Computed values

According to DFT-r2SCAN, the niobium tungsten boride NbWB$_3$ [Cmcm] has a 400–700 nm absorption cross section per volume of a sphere in water in the small-particle limit of 16 μm²/μm³ and a 700–1350 nm absorption cross section per volume of a sphere in water in the small-particle limit of 2.8 μm²/μm³.

According to DFT-r2SCAN, the Pr-Cu-Sn compound Pr$_3$Cu$_4$Sn$_4$ [Immm] has a 400–700 nm absorption cross section per volume of a sphere in water in the small-particle limit of 12 μm²/μm³ and a 700–1350 nm absorption cross section per volume of a sphere in water in the small-particle limit of 5.0 μm²/μm³.

According to DFT-r2SCAN, Zr3Pd2Zn [P4mm] has a 400–700 nm absorption cross section per volume of a sphere in water in the small-particle limit of 15 μm²/μm³ and a 700–1350 nm absorption cross section per volume of a sphere in water in the small-particle limit of 5.0 μm²/μm³.

At the DFT-r2SCAN level, Pd$_8$SiSb$_2$ [C2/m] shows a 400–700 nm absorption cross section per volume of a sphere in water in the small-particle limit of 21 μm²/μm³ and a 700–1350 nm absorption cross section per volume of a sphere in water in the small-particle limit of 4.9 μm²/μm³.

At the r2SCAN+rVV10 level, the bismuth nickel telluride BiNi$_2$Te$_3$ [P-3m1] shows a 400–700 nm absorption cross section per volume of a sphere in water in the small-particle limit of 18 μm²/μm³ and a 700–1350 nm absorption cross section per volume of a sphere in water in the small-particle limit of 4.5 μm²/μm³.

According to DFT-r2SCAN, the copper selenide CuSe [P6$_3$mc] has a 400–700 nm absorption cross section per volume of a sphere in water in the small-particle limit of 52 μm²/μm³ and a 700–1350 nm absorption cross section per volume of a sphere in water in the small-particle limit of 5.4 μm²/μm³.

At the DFT-r2SCAN level, Y3Mg4Cu2 [C2/m] shows a 400–700 nm absorption cross section per volume of a sphere in water in the small-particle limit of 24 μm²/μm³ and a 700–1350 nm absorption cross section per volume of a sphere in water in the small-particle limit of 5.3 μm²/μm³.

At the DFT-r2SCAN level, the Y-Cu-Ga compound Y$_2$CuGa [P4/mmm] shows a 400–700 nm absorption cross section per volume of a sphere in water in the small-particle limit of 17 μm²/μm³ and a 700–1350 nm absorption cross section per volume of a sphere in water in the small-particle limit of 5.1 μm²/μm³.

According to DFT-r2SCAN, the cobalt aluminum silicide CoAlSi [P2$_1$/m] has a 400–700 nm absorption cross section per volume of a sphere in water in the small-particle limit of 14 μm²/μm³ and a 700–1350 nm absorption cross section per volume of a sphere in water in the small-particle limit of 7.7 μm²/μm³.

According to DFT-r2SCAN, ScMgCuAu [F-43m] has a 400–700 nm absorption cross section per volume of a sphere in water in the small-particle limit of 31 μm²/μm³ and a 700–1350 nm absorption cross section per volume of a sphere in water in the small-particle limit of 3.7 μm²/μm³.

According to DFT-r2SCAN, Sc2Ni2Rh4B [I4/mmm] has a 400–700 nm absorption cross section per volume of a sphere in water in the small-particle limit of 11 μm²/μm³ and a 700–1350 nm absorption cross section per volume of a sphere in water in the small-particle limit of 4.7 μm²/μm³.

At the DFT-r2SCAN level, the Ca-Ni-Ga compound CaNi$_3$Ga$_2$ [P6/mmm] shows a 400–700 nm absorption cross section per volume of a sphere in water in the small-particle limit of 26 μm²/μm³ and a 700–1350 nm absorption cross section per volume of a sphere in water in the small-particle limit of 4.2 μm²/μm³.

At the DFT-r2SCAN level, the Pd-Au-Sn compound Pd$_2$Au$_2$Sn [Imma] shows a 400–700 nm absorption cross section per volume of a sphere in water in the small-particle limit of 22 μm²/μm³ and a 700–1350 nm absorption cross section per volume of a sphere in water in the small-particle limit of 5.1 μm²/μm³.

According to DFT-r2SCAN, Sc3AgGa2 [P-3m1] has a 400–700 nm absorption cross section per volume of a sphere in water in the small-particle limit of 16 μm²/μm³ and a 700–1350 nm absorption cross section per volume of a sphere in water in the small-particle limit of 5.3 μm²/μm³.

According to DFT-r2SCAN, Zn4Al [I4/m] has a 400–700 nm absorption cross section per volume of a sphere in water in the small-particle limit of 7.4 μm²/μm³ and a 700–1350 nm absorption cross section per volume of a sphere in water in the small-particle limit of 0.28 μm²/μm³.

According to DFT-r2SCAN, the La-In-Ga compound La$_5$InGa$_4$ [P4/mmm] has a 400–700 nm absorption cross section per volume of a sphere in water in the small-particle limit of 16 μm²/μm³ and a 700–1350 nm absorption cross section per volume of a sphere in water in the small-particle limit of 3.5 μm²/μm³.

According to DFT-r2SCAN, NdCoAsO [P4/nmm] has a 400–700 nm absorption cross section per volume of a sphere in water in the small-particle limit of 19 μm²/μm³ and a 700–1350 nm absorption cross section per volume of a sphere in water in the small-particle limit of 6.7 μm²/μm³.

According to DFT-r2SCAN, the Nb-Pd-Zn compound NbPd$_8$Zn$_2$ [C2/m] has a 400–700 nm absorption cross section per volume of a sphere in water in the small-particle limit of 11 μm²/μm³ and a 700–1350 nm absorption cross section per volume of a sphere in water in the small-particle limit of 3.6 μm²/μm³.

At the DFT-r2SCAN level, the hafnium ruthenium rhodium germanide HfRuRhGe [I-4m2] shows a 400–700 nm absorption cross section per volume of a sphere in water in the small-particle limit of 8.4 μm²/μm³ and a 700–1350 nm absorption cross section per volume of a sphere in water in the small-particle limit of 4.7 μm²/μm³.

At the DFT-r2SCAN level, Cd2OS [P3m1] shows a 400–700 nm absorption cross section per volume of a sphere in water in the small-particle limit of 5.5 μm²/μm³ and a 700–1350 nm absorption cross section per volume of a sphere in water in the small-particle limit of 2.5 μm²/μm³.

At the r2SCAN+rVV10 level, the gold zirconium telluride AuZrTe$_2$ [Amm2] shows a 400–700 nm absorption cross section per volume of a sphere in water in the small-particle limit of 13 μm²/μm³ and a 700–1350 nm absorption cross section per volume of a sphere in water in the small-particle limit of 6.4 μm²/μm³.

At the DFT-r2SCAN level, La4Ni2Al5 [P2/m] shows a 400–700 nm absorption cross section per volume of a sphere in water in the small-particle limit of 18 μm²/μm³ and a 700–1350 nm absorption cross section per volume of a sphere in water in the small-particle limit of 5.2 μm²/μm³.

At the DFT-r2SCAN level, Sc2Ga9Al [P4/mmm] shows a 400–700 nm absorption cross section per volume of a sphere in water in the small-particle limit of 7.2 μm²/μm³ and a 700–1350 nm absorption cross section per volume of a sphere in water in the small-particle limit of 1.9 μm²/μm³.

At the DFT-r2SCAN level, the Ca-Au-Zn-Ga compound Ca$_2$AuZn$_4$Ga$_3$ [P-4m2] shows a 400–700 nm absorption cross section per volume of a sphere in water in the small-particle limit of 20 μm²/μm³ and a 700–1350 nm absorption cross section per volume of a sphere in water in the small-particle limit of 4.9 μm²/μm³.

According to DFT-r2SCAN, the Sr-Ga-Sn compound SrGa$_4$Sn$_2$ [C2/c] has a 400–700 nm absorption cross section per volume of a sphere in water in the small-particle limit of 9.5 μm²/μm³ and a 700–1350 nm absorption cross section per volume of a sphere in water in the small-particle limit of 2.7 μm²/μm³.

According to DFT-r2SCAN, the La-Ag-Sn compound LaAgSn$_2$ [P4/nmm] has a 400–700 nm absorption cross section per volume of a sphere in water in the small-particle limit of 22 μm²/μm³ and a 700–1350 nm absorption cross section per volume of a sphere in water in the small-particle limit of 5.5 μm²/μm³.

At the DFT-r2SCAN level, the Nb-Ir-Pd compound NbIrPd [Cmcm] shows a 400–700 nm absorption cross section per volume of a sphere in water in the small-particle limit of 7.2 μm²/μm³ and a 700–1350 nm absorption cross section per volume of a sphere in water in the small-particle limit of 3.6 μm²/μm³.

According to DFT-r2SCAN, the Zr-Nb-Au compound Zr$_6$NbAu [I4/mmm] has a 400–700 nm absorption cross section per volume of a sphere in water in the small-particle limit of 14 μm²/μm³ and a 700–1350 nm absorption cross section per volume of a sphere in water in the small-particle limit of 4.1 μm²/μm³.

At the DFT-r2SCAN level, the Sc-Ni-Rh-In compound Sc$_4$Ni$_2$RhIn [R-3m] shows a 400–700 nm absorption cross section per volume of a sphere in water in the small-particle limit of 18 μm²/μm³ and a 700–1350 nm absorption cross section per volume of a sphere in water in the small-particle limit of 8.7 μm²/μm³.

According to DFT-r2SCAN, the neodymium copper germanide Nd$_3$Cu$_4$Ge$_4$ [Immm] has a 400–700 nm absorption cross section per volume of a sphere in water in the small-particle limit of 12 μm²/μm³ and a 700–1350 nm absorption cross section per volume of a sphere in water in the small-particle limit of 4.9 μm²/μm³.

According to DFT-r2SCAN, the hafnium silicide Hf$_2$Si [Pnma] has a 400–700 nm absorption cross section per volume of a sphere in water in the small-particle limit of 13 μm²/μm³ and a 700–1350 nm absorption cross section per volume of a sphere in water in the small-particle limit of 4.6 μm²/μm³.

According to DFT-r2SCAN, the Ce-Ni-Cd compound CeNi$_4$Cd [F-43m] has a 400–700 nm absorption cross section per volume of a sphere in water in the small-particle limit of 15 μm²/μm³ and a 700–1350 nm absorption cross section per volume of a sphere in water in the small-particle limit of 3.3 μm²/μm³.